formula, space group, functional, result
Y2CoMnO6, P21/c, r²SCAN+U, theoretical density 5.86 g cm⁻³; formation energy with respect to competing phases -26 meV atom⁻¹
Na2CaGe, Pmmn, r²SCAN, average volume per atom 26.4 Å³ per atom
BaPtHg, P63/mmc, r²SCAN+rVV10, net magnetization 0.00 μB per atom
BaZn2In2N4, C2/m, HSE06, calculated energy band gap 1.24 eV
CsH4F5, I-4, HSE06, calculated energy band gap 9.78 eV
Y3Br4, P21/m, r²SCAN+rVV10, theoretical density 4.62 g cm⁻³; formation energy with respect to competing phases 14 meV atom⁻¹; atomisation energy per atom 4.38 eV atom⁻¹
CsNaTiO3, Cmcm, r²SCAN+rVV10, calculated energy band gap 3.92 eV
LiNbN2, Pnma, r²SCAN, average volume per atom 11.8 Å³ per atom